At the EAM (force field) level, TiWCo$_9$Cu (R3m, No. 160) (remark: without LO-TO splitting) shows a highest-frequency Γ mode without LO–TO splitting of 344 cm^-1.
At the r2SCAN50 level, InSb$_3$S$_2$Te$_4$ (Pm, No. 6) shows a calculated electronic band gap of 2.2 eV.
At the optB86b-vdW level, Rh$_4$Zn$_3$P (I4/mmm, No. 139) shows a DOS within ~0.2 eV of E$_F$ of 0.266 states/eV per atom.
According to DFT-r2SCAN, Nb$_3$W$_6$Mo$_2$ (C2/m, No. 12) has a calculated electronic band gap of 0.0 eV.
According to DFT-HSE06, Cd$_3$HgSSe$_3$ (Pm, No. 6) has a calculated electronic band gap of 1.2 eV.
According to DD-r2SCANH, AuGaClBr3 (P1) has a calculated E$_g$^dir of 5.840 eV.
According to DFT-HSE06, PdCo$_2$Pt$_5$Ni$_2$ (P2/m, No. 10) (+2% uniaxial strain along [100], other dimensions held) has a DOS within ~0.2 eV of E$_F$ of 0.288 states/eV per atom, a spin polarization around the Fermi energy of -7.42 %, a maximum local spin moment of 2.490 Bohr magnetons, a strain energy of 5.426 meV atom⁻¹ and a uniaxial stress (tension positive) of 5.909 GPa.
At the optPBE-vdW level, NiCo$_6$Ag (P4/mmm, No. 123) (at 9 GPa) shows a magnetic moment of 1.3 Bohr magnetons per atom.
According to PET-OMat-S (machine-learned potential), MgCr$_3$VSe$_8$ (R3m, No. 160) has a softest optical mode frequency at q = 0 (negative if unstable) of 75.96 cm^-1.
According to rVV10, CBr$_3$F$_3$Si (C2/m, No. 12) (on the lattice of CCl3F3Si) has a hole effective mass (harmonic mean over directions) of 1.470 mₑ.
According to DFT-r2SCAN, Sc$_2$AuIn$_8$ (P4/mmm, No. 123) has a DOS within ~0.4 eV of E$_F$ of 0.411 states/eV per atom.
At the EAM (force field) level, Au3Cu2 (P-3m1) (+1.2% uniaxial strain along [11-20]) shows a cell volume per atom of 16 Å³/atom.
According to PET-OMat-S (machine-learned potential), LaGaWO$_6$ (P312, No. 149) has a bulk modulus B of 133 GPa.
At the DFT-r2SCAN level, Pb$_2$SeS$_3$ (Pmc2$_1$, No. 26) (remark: doubtful: the gap is so narrow that the bands may be inverted) shows an electron effective mass m* of 0.16 mₑ.
At the DFT-HSE06 level, Mg2Pb3GeSn2Se8 (C2/m) shows a ΔH$_f$ of -0.6 eV/atom.
At the DFT-r2SCAN level, wolframite indium niobate (+0.5% uniaxial strain along [010]) (remark: doubtful) shows an electron effective mass m* of 1.16 mₑ.